DFT results

compound	space group	method	remark	enthalpy of formation [eV per atom]
Hf3ZrCo4Zn2	No. 5	DFT-PBEsol	doubtful: it relaxed to a cell whose proportions differ from the given one's by over 8%	-0.40
RhSn4	No. 68	PET-OMAD-S (machine-learned potential)	-	-0.32
AuCu2In4	No. 12	DFT-r2SCAN	-	-0.12
HfZn3Al2Ga	No. 12	DFT-r2SCAN	-	-0.17